Calculations on H interstitial in amorphous In2O3 (model 3 (180 atoms/cell)) with DD-PBE0 (remark: a learned potential made the glass; the activation energy is too high, to judge by measurements) yield a long-range migration barrier from the deepest site (charge +1) of 1.42 eV.
With DFT-r2SCAN, we obtain for interstitial O in a-InGaZnO4 at a reduced density of 4.75 g/cm³ (at a site where it rests at charge 0 as a peroxide ion, with O bonded to Zn at 1.96 Å, Ga at 2.13 Å, and O bonded to Zn at 2.02 Å, In at 2.16 Å) (remark: a learned potential made the glass; not checked against measurements, and a related check on crystals missed; one site in one model) a transition level above valence band (0/-2) of 0.77 eV.
Calculations on one Ne atom in a-SiCN:H with 39 at.% H (modeled as Si36N22C28H54) (one amorphous cell, at the diffusion path's bottleneck, nearest atom 2.17 Å from its center in the gas-free matrix, minimum penetrant–matrix distance Ne–H 2.28 Å) with r2SCAN on r2SCAN+rVV10 geometries (remark: not checked against measurements; the glass is a bond-switching model) yield a barrier to permeation (highest point of the easiest path through the glass, relative to the free gas) of 0.08 eV and a barrier to diffusion (highest point of the easiest path through the glass, relative to the lowest site) of 0.13 eV.
Calculations on the aqueous conversion of [MnCl4(H2O)2]⁻ (octahedral, quintet) to [MnCl4(H2O)]⁻ (square pyramidal, quintet) (stoichiometry completed with H₂O(l)) with LC-ωPBE-D3(BJ)/SMD//B3LYP-D4 with no outer waters (remark: not checked against measurements) yield a standard Gibbs energy change at 25 °C of -6.1 kJ/mol.
Calculations on SiBr2Cl on Si-terminated TaSi2(10-12) with rev-vdW-DF2 (remark: this method missed its lab check; some starts fell apart, so it may be short-lived) yield a formation energy (against HCl(g), SiH4(g), HBr(g) and H2(g)) of -3.42 eV.
Calculations on polar orthorhombic (Pca21) HfO2 with Al on 18.8% of the cation sites and compensating vacancies on 4.69% of the O sites (stress-free, one quasi-random Hf26Al6O61 cell, single domain, axis 1 the long one and 3 along the polarization as counted from fluorite) with DFT-PBEsol (remark: not checked against measurements; the polar phase is strongly distorted) yield an elastic constant C11 of 256 GPa, an elastic constant C22 of 353 GPa, an elastic constant C33 of 327 GPa, an elastic constant C23 of 119 GPa, an elastic constant C13 of 64 GPa and an elastic constant C12 of 106 GPa.
Calculations on the 3C polytype of SiC (F-43m) with phosphorus substituting for 3.7% of the silicon at a dopant density of 1.8×10²¹ cm⁻³ (periodic charge-neutral doping, pristine r2SCAN lattice constants, SOC not included) with HSE06 on r2SCAN geometries (remark: this method missed its lab check) yield a computed change in the band gap on doping (between the host-like band edges) of -0.078 eV.
With optB88-vdW//rev-vdW-DF2, we obtain for the reaction SiH2Cl2* → SiHCl2* + H* on Co/Si-terminated CoSi(100) precovered with 20.5 Co per nm² (1.17 nm² cell) (remark: the same calculation in rev-vdW-DF2 missed its lab check on clean surfaces' barriers; an adsorbed state may be short-lived; the saddle is mainly another motion than the bond's breaking; further bonds break past the saddle) a reverse activation barrier from the separately adsorbed products of 2.02 eV.